Relaxed structures from a DFT study of Mn substituting for Si at the coincidence interface of Si-terminated CoSi2(111) with N-terminated WC-type TaN(0001)

They can include metastable forms and reference structures, such as a clean host or a free molecule. Learned potentials proposed many of the starting structures, and made any amorphous part.

A periodic cell (Co35MnN48Si69Ta36, net moment 3.9 μB), relaxed in r2SCAN with the first 45 atoms held:
189
Lattice="9.3964 3.255 0 -7.5171 6.51 0 -0.7754 0.2275 25.0582" pbc="T T T"
Ta 1.243 6.477 20.294
Ta -1.62 7.061 20.345
Ta -4.402 7.584 20.32
Ta 0.317 9.251 20.282
Ta 0.34 1.654 20.4
Ta -2.516 2.176 20.389
Ta 5.021 3.206 20.403
Ta 2.19 3.766 20.399
Ta -0.641 4.386 20.411
Ta -3.502 4.877 20.402
Ta -6.312 5.417 20.385
Ta 4.037 5.917 20.4
N -1.221 1.073 21.616
N 5.325 4.849 21.649
N 1.466 8.096 21.562
N -2.223 3.815 21.657
N -5.101 4.271 21.656
N -0.349 6.086 21.668
N -5.903 7.038 21.727
N -1.121 8.677 21.718
N 3.455 2.626 21.77
N 0.604 3.313 21.799
N 2.375 5.402 21.755
N -3.159 6.54 21.75
Si 0.085 7.573 22.545
Si -4.241 7.507 22.83
Si 1.646 4.193 22.98
Si -0.588 0.895 23.198
Si -2.207 4.074 23.346
Si 5.314 4.475 23.313
Si 3.679 7.435 23.266
Co -2.213 6.383 23.612
Co -6.064 6.495 23.664
Co 6.92 2.899 23.793
Co 3.489 3.047 23.754
Co 1.75 6.306 23.801
Co -0.223 3.015 23.899
Co -4.011 3.235 24.411
Si -0.274 5.268 24.539
Si -4.089 5.486 24.519
Si 1.522 8.485 24.531
Si -2.158 1.924 24.7
Si 1.625 2.029 24.684
Si 3.479 5.184 24.723
Si -2.314 8.387 24.719
Si -5.209 6.05 0.993
Si -1.38 6.011 0.986
Si 2.346 6.029 1.034
Si 0.414 9.236 1.047
Si 0.475 2.758 1.11
Si 4.208 2.773 1.095
Si 6.075 5.902 1.454
Co -3.288 4.891 1.692
Co 0.463 4.94 1.785
Co 2.329 8.202 1.765
Co -1.395 1.613 1.904
Co 2.354 1.654 1.868
Co 4.163 4.898 1.937
Co -1.457 8.143 1.871
Si -1.386 3.836 2.629
Si -3.315 7.04 2.623
Si 0.462 7.098 2.583
Si 4.182 7.123 2.627
Si 0.489 0.567 2.661
Si 2.295 3.817 2.665
Si 6.083 3.767 2.703
Si -3.292 4.881 4.084
Si 0.463 4.89 4.121
Si 2.35 8.175 4.112
Si -1.421 1.605 4.203
Si 2.33 1.641 4.168
Si 4.189 4.893 4.218
Si -1.439 8.15 4.171
Co -1.41 3.776 4.918
Co -3.329 7.04 4.907
Co 0.486 7.075 4.858
Co 4.227 7.095 4.912
Co 0.474 0.552 4.979
Co 2.311 3.794 4.971
Co 6.065 3.809 4.985
Si -1.401 5.983 5.549
Si 4.198 2.707 5.734
Si 2.346 5.99 5.675
Si 6.086 5.978 5.728
Si 0.45 9.23 5.68
Si 0.465 2.698 5.771
Si -5.191 5.973 5.764
Si 0.517 7.098 7.148
Si -1.376 3.719 7.192
Si 2.346 3.759 7.247
Si 4.182 7.045 7.192
Si -3.327 7.095 7.173
Si 0.466 0.524 7.272
Si 6.054 3.803 7.268
Co -1.367 5.999 7.789
Co 2.374 5.946 7.972
Co 0.443 9.235 7.977
Co 4.191 2.673 8.095
Co 6.05 5.985 8.098
Co 0.476 2.675 8.198
Co -5.199 5.931 8.178
Si -3.198 4.938 8.319
Si 0.467 4.938 8.547
Si -1.424 8.095 8.735
Si -1.456 1.597 8.819
Si 2.244 8.052 8.849
Si 2.388 1.581 8.893
Si 4.156 4.814 8.9
Si -1.537 5.832 10.042
Si 0.34 9.212 10.197
Si 6.018 5.722 10.327
Si 0.578 2.197 10.435
Si 4.217 2.61 10.404
Co -3.581 4.76 10.407
Mn 2.229 5.696 10.384
Si -5.507 5.984 10.434
Co 0.177 4.354 10.646
Co -1.373 7.962 11.044
Co -1.455 1.512 11.163
Co 1.913 7.955 11.192
Co 4.262 4.789 11.335
Co 2.449 1.491 11.553
Si -1.857 3.809 11.596
Si -3.249 6.659 11.578
Si 4.079 7.109 11.627
Si 0.184 6.376 11.678
Si 6.109 3.635 11.991
Si 1.931 3.818 12.204
Si -7.47 6.617 12.277
N -1.217 1.071 13.148
N 5.308 4.78 13.143
N -1.277 8.753 13.1
N 3.22 2.731 13.187
N -6.06 7.096 13.179
N 1.598 8.249 13.171
N -2.178 3.826 13.271
N -5.04 4.292 13.271
N 2.432 5.286 13.263
N -0.301 6.009 13.281
N -3.149 6.478 13.269
N 0.646 3.317 13.354
Ta -2.524 2.161 14.509
Ta 4.934 3.218 14.521
Ta -3.475 4.869 14.537
Ta 4.055 5.911 14.52
Ta 1.269 6.548 14.517
Ta -1.59 7.086 14.51
Ta -4.445 7.595 14.51
Ta 0.277 9.227 14.523
Ta 0.285 1.685 14.586
Ta -0.64 4.37 14.565
Ta -6.256 5.418 14.556
Ta 2.163 3.793 14.702
N -1.283 1.097 16.018
N -2.218 3.792 16.015
N -5.031 4.318 16.014
N 5.301 4.866 16.006
N -0.326 5.987 16.004
N -3.157 6.51 15.994
N -5.977 7.064 16.026
N 1.555 8.148 16.004
N -1.283 8.686 15.996
N 3.426 2.688 16.052
N 0.591 3.268 16.089
N 2.5 5.439 16.054
Ta 1.234 6.514 17.436
Ta -1.592 7.052 17.431
Ta -4.406 7.584 17.448
Ta 0.291 9.229 17.426
Ta 0.287 1.632 17.479
Ta -2.53 2.174 17.457
Ta 4.995 3.252 17.457
Ta 2.174 3.796 17.507
Ta -0.659 4.348 17.477
Ta -3.47 4.875 17.459
Ta -6.282 5.422 17.451
Ta 4.059 5.962 17.467
N 1.55 8.136 18.844
N -1.263 1.106 18.883
N 3.442 2.705 18.904
N 0.604 3.27 18.927
N -2.219 3.808 18.919
N -5.045 4.329 18.909
N 5.311 4.867 18.912
N 2.493 5.411 18.894
N -0.344 5.978 18.87
N -3.158 6.496 18.88
N -5.979 7.045 18.896
N -1.27 8.676 18.865

A slab (Co35MnN48Si69Ta36, net moment 2.3 μB), relaxed in r2SCAN with the first 45 atoms held:
189
Lattice="9.3964 3.255 0 -7.5171 6.51 0 0 0 36.38" pbc="T T F"
Ta 7.834 2.741 13.385
Ta 1.243 6.477 13.397
Ta -1.62 7.061 13.447
Ta -4.402 7.584 13.423
Ta 0.34 1.654 13.502
Ta 5.021 3.206 13.506
Ta 2.19 3.766 13.502
Ta -0.641 4.386 13.514
Ta -3.502 4.877 13.504
Ta 6.88 5.431 13.491
Ta 4.037 5.917 13.502
Ta 3.084 8.672 13.487
N -1.221 1.073 14.719
N 1.466 8.096 14.665
N -2.223 3.815 14.759
N 5.325 4.849 14.752
N -0.349 6.086 14.77
N -5.903 7.038 14.83
N 4.295 7.526 14.759
N -1.121 8.677 14.821
N 3.455 2.626 14.873
N 0.604 3.313 14.901
N 2.375 5.402 14.858
N -3.159 6.54 14.853
Si 0.085 7.573 15.648
Si -4.241 7.507 15.932
Si 1.646 4.193 16.083
Si -0.588 0.895 16.301
Si -2.207 4.074 16.448
Si 5.314 4.475 16.415
Si 3.679 7.435 16.369
Co -2.213 6.383 16.715
Co -6.064 6.495 16.767
Co 6.92 2.899 16.895
Co 3.489 3.047 16.857
Co 1.75 6.306 16.904
Co -0.223 3.015 17.001
Co 5.385 6.49 17.513
Si -0.274 5.268 17.642
Si -4.089 5.486 17.621
Si 1.522 8.485 17.634
Si -2.158 1.924 17.802
Si 5.203 1.877 17.822
Si 1.625 2.029 17.787
Si 3.479 5.184 17.825
N 1.542 0.547 6.513
N 6.242 2.172 6.504
N 3.427 2.716 6.516
N 0.609 3.262 6.521
N -2.211 3.803 6.525
N 8.124 4.349 6.513
N 5.307 4.886 6.523
N 2.492 5.427 6.514
N -0.333 5.969 6.508
N -3.156 6.51 6.512
N 4.364 7.598 6.52
N 1.545 8.142 6.5
Ta 3.112 1.078 7.578
Ta 0.295 1.626 7.587
Ta 7.812 2.709 7.565
Ta 4.995 3.249 7.584
Ta 2.178 3.792 7.588
Ta -0.644 4.336 7.591
Ta -3.465 4.875 7.593
Ta 6.874 5.423 7.594
Ta 4.058 5.961 7.593
Ta 1.237 6.503 7.567
Ta -1.587 7.045 7.571
Ta 3.113 8.674 7.578
N 1.546 0.539 9.144
N 6.243 2.166 9.133
N 3.429 2.708 9.148
N 8.127 4.347 9.145
N 2.493 5.413 9.145
N -0.334 5.957 9.137
N -3.154 6.499 9.143
N 1.551 8.132 9.128
N 0.609 3.253 9.155
N -2.212 3.794 9.158
N 5.308 4.878 9.156
N 4.368 7.585 9.152
Ta 7.815 2.714 10.536
Ta 1.236 6.502 10.54
Ta -1.587 7.046 10.549
Ta 3.113 1.078 10.553
Ta 0.297 1.63 10.57
Ta 4.996 3.251 10.568
Ta 2.177 3.79 10.571
Ta -0.647 4.336 10.576
Ta -3.468 4.873 10.576
Ta 6.873 5.427 10.578
Ta 4.056 5.958 10.578
Ta 3.114 8.673 10.558
N 1.54 0.534 12.001
N -1.255 1.105 11.991
N 6.249 2.165 11.976
N 3.439 2.707 12.006
N 0.612 3.267 12.024
N -2.214 3.808 12.03
N 5.311 4.867 12.024
N 2.49 5.401 11.996
N -0.342 5.971 11.979
N -3.158 6.495 11.992
N 4.35 7.582 12.02
N 1.55 8.13 11.952
Si -2.167 6.255 19.15
Si 7.147 2.969 19.212
Si -5.997 6.288 19.152
Si 1.562 6.273 19.194
Si -0.303 3.007 19.266
Si 3.433 3.013 19.25
Si 5.292 6.152 19.617
Co -4.082 5.137 19.869
Co -0.325 5.192 19.948
Co 1.537 8.441 19.936
Co 1.577 1.893 20.025
Co 5.28 1.875 20.043
Co 3.388 5.143 20.089
Co 7.22 5.127 20.063
Si -0.292 0.814 20.803
Si -2.171 4.096 20.788
Si 1.509 4.066 20.788
Si -4.097 7.289 20.796
Si -0.327 7.339 20.786
Si 3.39 7.364 20.789
Si 5.307 4.013 20.858
Si 1.553 1.895 22.324
Si 5.314 1.884 22.349
Si -4.083 5.15 22.268
Si -0.325 5.174 22.286
Si 1.55 8.422 22.29
Si 3.427 5.146 22.366
Si 7.187 5.144 22.365
Co -0.327 0.813 23.106
Co -2.199 4.08 23.076
Co 1.537 4.069 23.059
Co 5.303 4.057 23.137
Co -4.091 7.306 23.089
Co -0.309 7.33 23.095
Co 3.429 7.333 23.079
Si -5.969 6.231 23.849
Si -2.202 6.243 23.84
Si 5.317 6.25 23.846
Si -0.339 2.981 23.866
Si 3.423 2.966 23.869
Si 7.194 2.98 23.874
Si 1.555 6.247 23.864
Si 1.548 4.066 25.269
Si -0.344 0.817 25.401
Si 5.313 4.044 25.418
Si -2.186 4.076 25.382
Si -4.1 7.332 25.39
Si -0.307 7.333 25.394
Si 3.43 7.303 25.384
Co -2.228 6.278 26.147
Co -0.272 3.009 26.202
Co 3.372 3.011 26.205
Co 7.194 2.978 26.192
Co -5.984 6.192 26.152
Co 1.553 6.172 26.202
Co 5.361 6.241 26.152
Si 1.549 1.772 26.877
Si -4.081 5.151 26.91
Si -0.428 5.212 26.871
Si 3.539 5.21 26.872
Si -2.184 1.898 26.957
Si 5.298 1.912 26.958
Si 1.549 8.383 26.959
Mn 1.553 4.064 27.77
Si -0.422 2.92 28.533
Si 3.531 2.927 28.536
Si 7.193 2.979 28.494
Si -2.181 6.227 28.473
Si 5.295 6.219 28.477
Si -5.97 6.257 28.477
Si 1.549 6.347 28.533
Co -0.286 5.12 29.149
Co 3.388 5.131 29.148
Co 1.558 1.942 29.152
Co -4.083 5.15 29.186
Co 5.334 1.873 29.276
Co 7.163 5.141 29.277
Co 1.561 8.431 29.279
Si -2.234 4.095 29.845
Si -4.094 7.28 29.847
Si 3.473 7.331 29.845
Si -0.31 0.805 29.895
Si 5.306 4.081 29.893
Si -0.339 7.305 29.895

A slab (Co35MnN48Si69Ta36, net moment 2.9 μB), relaxed in r2SCAN with the first 45 atoms held:
189
Lattice="9.3964 3.255 0 -7.5171 6.51 0 0 0 36.38" pbc="T T F"
Ta 7.834 2.741 13.385
Ta 1.243 6.477 13.397
Ta -1.62 7.061 13.447
Ta -4.402 7.584 13.423
Ta 0.34 1.654 13.502
Ta 5.021 3.206 13.506
Ta 2.19 3.766 13.502
Ta -0.641 4.386 13.514
Ta -3.502 4.877 13.504
Ta 6.88 5.431 13.491
Ta 4.037 5.917 13.502
Ta 3.084 8.672 13.487
N -1.221 1.073 14.719
N 1.466 8.096 14.665
N -2.223 3.815 14.759
N 5.325 4.849 14.752
N -0.349 6.086 14.77
N -5.903 7.038 14.83
N 4.295 7.526 14.759
N -1.121 8.677 14.821
N 3.455 2.626 14.873
N 0.604 3.313 14.901
N 2.375 5.402 14.858
N -3.159 6.54 14.853
Si 0.085 7.573 15.648
Si -4.241 7.507 15.932
Si 1.646 4.193 16.083
Si -0.588 0.895 16.301
Si -2.207 4.074 16.448
Si 5.314 4.475 16.415
Si 3.679 7.435 16.369
Co -2.213 6.383 16.715
Co -6.064 6.495 16.767
Co 6.92 2.899 16.895
Co 3.489 3.047 16.857
Co 1.75 6.306 16.904
Co -0.223 3.015 17.001
Co 5.385 6.49 17.513
Si -0.274 5.268 17.642
Si -4.089 5.486 17.621
Si 1.522 8.485 17.634
Si -2.158 1.924 17.802
Si 5.203 1.877 17.822
Si 1.625 2.029 17.787
Si 3.479 5.184 17.825
N 1.542 0.548 6.513
N 6.242 2.172 6.504
N 3.427 2.716 6.516
N 0.609 3.262 6.521
N -2.211 3.803 6.524
N 8.124 4.349 6.513
N 5.307 4.887 6.523
N 2.492 5.427 6.514
N -0.334 5.969 6.507
N -3.156 6.51 6.512
N 4.364 7.598 6.52
N 1.545 8.142 6.5
Ta 3.112 1.078 7.578
Ta 0.295 1.626 7.587
Ta 7.812 2.709 7.564
Ta 4.995 3.249 7.584
Ta 2.177 3.792 7.588
Ta -0.644 4.336 7.591
Ta -3.465 4.875 7.592
Ta 6.874 5.423 7.594
Ta 4.058 5.961 7.593
Ta 1.237 6.503 7.567
Ta -1.587 7.045 7.571
Ta 3.113 8.674 7.578
N 1.546 0.539 9.144
N 6.243 2.166 9.133
N 3.429 2.708 9.148
N 8.127 4.347 9.144
N 2.493 5.413 9.145
N -0.334 5.957 9.137
N -3.154 6.499 9.143
N 1.551 8.132 9.128
N 0.609 3.253 9.155
N -2.212 3.794 9.157
N 5.308 4.878 9.156
N 4.368 7.585 9.152
Ta 7.815 2.714 10.536
Ta 1.236 6.502 10.54
Ta -1.587 7.046 10.549
Ta 3.113 1.078 10.553
Ta 0.297 1.63 10.57
Ta 4.996 3.251 10.568
Ta 2.177 3.79 10.571
Ta -0.647 4.336 10.576
Ta -3.468 4.873 10.576
Ta 6.873 5.427 10.578
Ta 4.056 5.958 10.578
Ta 3.114 8.674 10.558
N 1.54 0.534 12.001
N -1.255 1.105 11.991
N 6.249 2.165 11.976
N 3.439 2.707 12.006
N 0.612 3.267 12.024
N -2.214 3.808 12.03
N 5.311 4.867 12.024
N 2.49 5.401 11.996
N -0.342 5.971 11.979
N -3.158 6.495 11.992
N 4.35 7.582 12.02
N 1.55 8.13 11.952
Si -6.003 6.285 19.144
Si 3.429 3.011 19.243
Si 7.138 2.968 19.211
Si -2.166 6.249 19.151
Si 1.559 6.273 19.192
Si -0.308 3.011 19.26
Si 5.273 6.152 19.617
Co -4.09 5.145 19.877
Co 1.532 8.443 19.945
Co 1.571 1.893 20.003
Co 5.273 1.871 20.049
Co -0.321 5.184 19.971
Co 3.372 5.13 20.099
Co 7.215 5.129 20.063
Si -0.309 0.81 20.807
Si -2.186 4.097 20.786
Si 1.509 4.065 20.829
Si -4.095 7.29 20.807
Si -0.33 7.337 20.772
Si 3.381 7.352 20.783
Si 5.305 4.014 20.851
Si 1.547 1.888 22.211
Si 5.292 1.863 22.347
Si -4.106 5.152 22.267
Si -0.323 5.159 22.306
Si 1.53 8.422 22.291
Si 3.399 5.123 22.376
Si 7.194 5.138 22.358
Co -0.276 0.834 23.148
Co -2.245 4.097 23.074
Co 5.329 4.058 23.126
Co -4.159 7.326 23.141
Co -0.326 7.319 23.075
Co 3.407 7.295 23.073
Co 1.523 3.985 23.166
Si -0.455 3.035 23.825
Si 3.517 3.018 23.834
Si -5.979 6.105 23.822
Si -2.221 6.243 23.848
Si 5.295 6.237 23.85
Si 7.2 2.972 23.862
Si 1.538 6.215 23.854
Mn 1.535 1.882 24.703
Si -2.181 4.016 25.415
Si 5.24 4.028 25.44
Si -0.337 7.309 25.386
Si 3.429 7.365 25.413
Si -0.459 0.734 25.476
Si 1.54 4.184 25.484
Si -3.986 7.234 25.47
Co 5.296 6.221 26.148
Co -0.252 2.913 26.161
Co 3.319 2.905 26.169
Co 7.113 2.946 26.174
Co -2.168 6.176 26.161
Co -5.978 6.33 26.161
Co 1.558 6.29 26.165
Si 5.289 1.857 26.948
Si -4.086 5.119 26.926
Si -0.316 5.14 26.944
Si 7.157 5.136 26.931
Si 3.426 5.153 26.932
Si 1.528 8.409 26.947
Si -0.421 3.01 28.426
Si 3.496 3.014 28.431
Si -5.976 6.128 28.426
Co 1.539 1.88 28.485
Si 7.156 2.948 28.471
Si -2.191 6.209 28.464
Si 1.537 6.249 28.465
Si 5.299 6.221 28.464
Co 5.283 1.88 29.242
Co -4.099 5.14 29.216
Co -0.332 5.125 29.24
Co 3.417 5.134 29.222
Co 7.182 5.137 29.223
Co 1.547 8.401 29.242
Si -0.268 0.842 29.654
Si 1.542 3.969 29.654
Si -4.177 7.346 29.651
Si -2.227 4.047 29.893
Si 5.293 4.063 29.892
Si -0.343 7.308 29.902
Si 3.429 7.307 29.892

A slab (Co35MnN48Si69Ta36, net moment 1.4 μB), relaxed in r2SCAN with the first 45 atoms held:
189
Lattice="9.3964 3.255 0 -7.5171 6.51 0 0 0 36.38" pbc="T T F"
Ta 7.834 2.741 13.385
Ta 1.243 6.477 13.397
Ta -1.62 7.061 13.447
Ta -4.402 7.584 13.423
Ta 0.34 1.654 13.502
Ta 5.021 3.206 13.506
Ta 2.19 3.766 13.502
Ta -0.641 4.386 13.514
Ta -3.502 4.877 13.504
Ta 6.88 5.431 13.491
Ta 4.037 5.917 13.502
Ta 3.084 8.672 13.487
N -1.221 1.073 14.719
N 1.466 8.096 14.665
N -2.223 3.815 14.759
N 5.325 4.849 14.752
N -0.349 6.086 14.77
N -5.903 7.038 14.83
N 4.295 7.526 14.759
N -1.121 8.677 14.821
N 3.455 2.626 14.873
N 0.604 3.313 14.901
N 2.375 5.402 14.858
N -3.159 6.54 14.853
Si 0.085 7.573 15.648
Si -4.241 7.507 15.932
Si 1.646 4.193 16.083
Si -0.588 0.895 16.301
Si -2.207 4.074 16.448
Si 5.314 4.475 16.415
Si 3.679 7.435 16.369
Co -2.213 6.383 16.715
Co -6.064 6.495 16.767
Co 6.92 2.899 16.895
Co 3.489 3.047 16.857
Co 1.75 6.306 16.904
Co -0.223 3.015 17.001
Co 5.385 6.49 17.513
Si -0.274 5.268 17.642
Si -4.089 5.486 17.621
Si 1.522 8.485 17.634
Si -2.158 1.924 17.802
Si 5.203 1.877 17.822
Si 1.625 2.029 17.787
Si 3.479 5.184 17.825
Mn -4.72 5.961 5.372
N -5.021 4.384 6.433
N -3.201 6.487 6.426
N -5.934 7.016 6.427
N 6.223 2.156 6.486
N 3.427 2.699 6.519
N 0.626 3.24 6.502
N -2.218 3.802 6.526
N 8.143 4.326 6.495
N 5.313 4.902 6.504
N 2.497 5.443 6.496
N -0.355 5.956 6.49
N 1.559 8.137 6.503
Ta 7.802 2.702 7.545
Ta 1.223 6.503 7.55
Ta 0.309 1.614 7.59
Ta 4.993 3.262 7.568
Ta 2.182 3.803 7.57
Ta -0.638 4.326 7.575
Ta 6.886 5.418 7.577
Ta 4.06 5.979 7.594
Ta -1.606 7.04 7.576
Ta 3.116 1.103 7.659
Ta -3.448 4.861 7.667
Ta 3.09 8.667 7.659
N 1.545 0.54 9.137
N 6.245 2.164 9.126
N 0.606 3.251 9.148
N 8.129 4.351 9.138
N 5.304 4.878 9.148
N 2.496 5.413 9.139
N -0.335 5.961 9.13
N -3.153 6.501 9.136
N 4.366 7.586 9.144
N 1.55 8.133 9.14
N 3.428 2.708 9.159
N -2.213 3.795 9.167
Ta 7.814 2.715 10.533
Ta 1.236 6.5 10.536
Ta -1.584 7.047 10.545
Ta 3.113 1.079 10.563
Ta 0.295 1.631 10.566
Ta 4.997 3.251 10.564
Ta 2.176 3.791 10.568
Ta -0.646 4.337 10.573
Ta -3.467 4.872 10.585
Ta 6.873 5.425 10.574
Ta 4.055 5.955 10.573
Ta 3.113 8.673 10.567
N 1.538 0.535 12.004
N -1.255 1.104 11.988
N 6.249 2.165 11.973
N 3.44 2.71 12.006
N 0.613 3.267 12.021
N -2.212 3.806 12.029
N 5.311 4.867 12.022
N 2.49 5.401 11.993
N -0.341 5.971 11.976
N -3.156 6.495 11.994
N 4.349 7.58 12.022
N 1.547 8.129 11.953
Si -2.168 6.252 19.148
Si 3.43 3.011 19.25
Si 7.144 2.967 19.211
Si -5.998 6.287 19.152
Si 1.559 6.269 19.193
Si -0.304 3.004 19.266
Si 5.283 6.148 19.616
Co -4.084 5.132 19.866
Co 1.535 8.437 19.934
Co 1.575 1.891 20.029
Co 5.277 1.871 20.041
Co -0.327 5.186 19.952
Co 3.381 5.138 20.092
Co 7.214 5.124 20.059
Si -0.297 0.81 20.796
Si -2.175 4.091 20.786
Si 1.506 4.061 20.805
Si -4.098 7.284 20.795
Si -0.328 7.335 20.779
Si 3.387 7.361 20.787
Si 5.302 4.009 20.853
Si 1.552 1.89 22.332
Si 5.302 1.882 22.347
Si -4.089 5.145 22.262
Si -0.331 5.163 22.295
Si 1.544 8.413 22.287
Si 3.416 5.145 22.373
Si 7.185 5.142 22.362
Co -0.33 0.802 23.09
Co -2.216 4.074 23.073
Co 1.531 4.063 23.086
Co 5.298 4.058 23.125
Co -4.092 7.291 23.086
Co -0.321 7.324 23.078
Co 3.428 7.338 23.076
Si -0.342 2.978 23.84
Si 3.411 2.961 23.844
Si -2.202 6.233 23.847
Si 1.55 6.237 23.836
Si 7.187 2.973 23.86
Si -5.975 6.233 23.858
Si 5.303 6.242 23.851
Si -0.335 0.799 25.392
Si -2.216 4.059 25.387
Si 1.545 4.058 25.373
Si 5.313 4.056 25.413
Si -4.083 7.309 25.395
Si -0.329 7.32 25.383
Si 3.428 7.326 25.39
Co -0.333 2.968 26.136
Co 3.425 2.972 26.14
Co 1.547 6.231 26.132
Co 7.189 2.969 26.168
Co -5.969 6.241 26.169
Co -2.197 6.226 26.16
Co 5.3 6.226 26.166
Si 1.55 1.9 26.925
Si 5.302 1.885 26.934
Si -4.086 5.144 26.913
Si -0.319 5.132 26.917
Si 3.415 5.139 26.917
Si 7.186 5.146 26.929
Si 1.556 8.393 26.934
Si -0.345 2.962 28.427
Si 3.439 2.964 28.428
Si 1.549 6.244 28.424
Si 7.187 2.971 28.462
Si -2.168 6.199 28.465
Si 5.261 6.204 28.472
Si -5.967 6.277 28.473
Co 1.55 1.942 29.201
Co 5.311 1.872 29.222
Co -4.088 5.141 29.188
Co -0.282 5.111 29.193
Co 3.377 5.115 29.193
Co 7.172 5.142 29.216
Co 1.556 8.405 29.223
Si -0.339 0.798 29.848
Si -2.228 4.063 29.82
Si 5.31 4.05 29.842
Si -4.082 7.288 29.827
Si -0.33 7.315 29.844
Si 3.444 7.326 29.823

A slab (Co35MnN48Si69Ta36, net moment 1.6 μB), relaxed in r2SCAN with the first 45 atoms held:
189
Lattice="9.3964 3.255 0 -7.5171 6.51 0 0 0 36.38" pbc="T T F"
Ta 7.834 2.741 13.385
Ta 1.243 6.477 13.397
Ta -1.62 7.061 13.447
Ta -4.402 7.584 13.423
Ta 0.34 1.654 13.502
Ta 5.021 3.206 13.506
Ta 2.19 3.766 13.502
Ta -0.641 4.386 13.514
Ta -3.502 4.877 13.504
Ta 6.88 5.431 13.491
Ta 4.037 5.917 13.502
Ta 3.084 8.672 13.487
N -1.221 1.073 14.719
N 1.466 8.096 14.665
N -2.223 3.815 14.759
N 5.325 4.849 14.752
N -0.349 6.086 14.77
N -5.903 7.038 14.83
N 4.295 7.526 14.759
N -1.121 8.677 14.821
N 3.455 2.626 14.873
N 0.604 3.313 14.901
N 2.375 5.402 14.858
N -3.159 6.54 14.853
Si 0.085 7.573 15.648
Si -4.241 7.507 15.932
Si 1.646 4.193 16.083
Si -0.588 0.895 16.301
Si -2.207 4.074 16.448
Si 5.314 4.475 16.415
Si 3.679 7.435 16.369
Co -2.213 6.383 16.715
Co -6.064 6.495 16.767
Co 6.92 2.899 16.895
Co 3.489 3.047 16.857
Co 1.75 6.306 16.904
Co -0.223 3.015 17.001
Co 5.385 6.49 17.513
Si -0.274 5.268 17.642
Si -4.089 5.486 17.621
Si 1.522 8.485 17.634
Si -2.158 1.924 17.802
Si 5.203 1.877 17.822
Si 1.625 2.029 17.787
Si 3.479 5.184 17.825
Mn 2.173 3.792 5.191
N 3.355 2.77 6.448
N 2.473 5.325 6.447
N 1.553 0.583 6.489
N 6.235 2.162 6.492
N 0.699 3.286 6.453
N -2.201 3.789 6.513
N 8.129 4.351 6.501
N 5.268 4.864 6.499
N -0.298 5.933 6.483
N -3.152 6.513 6.501
N 4.356 7.585 6.508
N 1.554 8.125 6.488
Ta 0.284 1.633 7.58
Ta 7.811 2.71 7.56
Ta 4.994 3.237 7.578
Ta -0.649 4.325 7.585
Ta -3.466 4.875 7.587
Ta -6.28 5.448 7.566
Ta 6.847 5.414 7.582
Ta 4.049 5.97 7.588
Ta 1.247 6.509 7.561
Ta -1.566 7.027 7.558
Ta -4.393 7.59 7.574
Ta 2.177 3.791 7.793
N 1.545 0.535 9.138
N 6.244 2.17 9.13
N 3.438 2.699 9.148
N 8.129 4.344 9.141
N 5.312 4.879 9.15
N 2.496 5.428 9.146
N -0.338 5.96 9.13
N -3.158 6.498 9.14
N 4.371 7.583 9.149
N 1.547 8.132 9.125
N 0.597 3.249 9.154
N -2.212 3.797 9.154
Ta 7.815 2.714 10.533
Ta 1.233 6.506 10.538
Ta -1.588 7.047 10.543
Ta 0.294 1.626 10.568
Ta 5 3.251 10.566
Ta 2.177 3.79 10.599
Ta -0.651 4.338 10.575
Ta -3.468 4.873 10.573
Ta 6.875 5.427 10.572
Ta 4.06 5.961 10.576
Ta -4.404 7.583 10.552
Ta 3.114 8.672 10.553
N 1.539 0.533 11.998
N -1.255 1.104 11.988
N 6.25 2.165 11.974
N 3.443 2.705 12.01
N 0.608 3.265 12.027
N -2.215 3.808 12.027
N 5.312 4.867 12.022
N 2.492 5.406 11.999
N -0.342 5.972 11.976
N -3.158 6.495 11.99
N 4.35 7.582 12.018
N 1.55 8.131 11.95
Si -2.168 6.251 19.148
Si 3.43 3.009 19.25
Si 7.144 2.966 19.21
Si -5.998 6.285 19.152
Si 1.559 6.268 19.193
Si -0.304 3.002 19.266
Si 5.283 6.145 19.615
Co -4.084 5.13 19.865
Co 1.535 8.435 19.934
Co 1.575 1.889 20.029
Co 5.277 1.869 20.041
Co -0.327 5.184 19.952
Co 3.381 5.136 20.092
Co 7.214 5.122 20.059
Si -0.297 0.808 20.796
Si -2.175 4.089 20.786
Si 1.506 4.059 20.805
Si -4.098 7.281 20.794
Si -0.329 7.332 20.779
Si 3.387 7.358 20.787
Si 5.302 4.006 20.853
Si 1.552 1.886 22.332
Si 5.302 1.878 22.347
Si -4.089 5.142 22.262
Si -0.332 5.159 22.294
Si 1.543 8.409 22.287
Si 3.416 5.141 22.373
Si 7.185 5.137 22.362
Co -0.33 0.798 23.09
Co -2.216 4.07 23.073
Co 1.531 4.058 23.086
Co 5.298 4.053 23.125
Co -4.092 7.287 23.086
Co -0.322 7.319 23.078
Co 3.428 7.333 23.076
Si -0.342 2.974 23.84
Si 3.411 2.956 23.844
Si -2.202 6.229 23.846
Si 1.55 6.233 23.836
Si 7.187 2.969 23.86
Si -5.975 6.229 23.857
Si 5.303 6.238 23.85
Si -0.335 0.793 25.392
Si 5.312 4.05 25.413
Si -2.217 4.053 25.387
Si 1.544 4.053 25.373
Si -4.083 7.303 25.395
Si -0.329 7.315 25.383
Si 3.428 7.321 25.39
Co -0.334 2.962 26.136
Co 3.425 2.966 26.14
Co 1.546 6.225 26.132
Co 7.189 2.964 26.168
Co -5.969 6.235 26.169
Co -2.197 6.22 26.159
Co 5.3 6.22 26.166
Si 1.549 1.894 26.925
Si 5.302 1.879 26.934
Si -4.087 5.138 26.913
Si -0.32 5.126 26.917
Si 3.414 5.133 26.916
Si 7.185 5.14 26.929
Si 1.555 8.388 26.933
Si -0.346 2.956 28.427
Si 3.439 2.958 28.429
Si 1.548 6.238 28.424
Si 7.187 2.965 28.461
Si -2.168 6.192 28.465
Si 5.261 6.198 28.471
Si -5.967 6.271 28.473
Co 1.55 1.936 29.201
Co 5.311 1.865 29.221
Co -4.089 5.135 29.188
Co -0.282 5.105 29.192
Co 3.376 5.109 29.193
Co 7.171 5.136 29.216
Co 1.556 8.4 29.223
Si -0.339 0.793 29.848
Si 5.31 4.044 29.842
Si -2.228 4.057 29.82
Si -4.082 7.282 29.827
Si -0.33 7.309 29.844
Si 3.443 7.32 29.823
